DFT results

CeCu2Si2 (space group I4/mmm, #139) (external pressure of 12 GPa) was studied in PBEsol+D3(BJ), where its electronic density of states near the Fermi level (within about 0.2 eV) equals 0.847 states/eV per atom.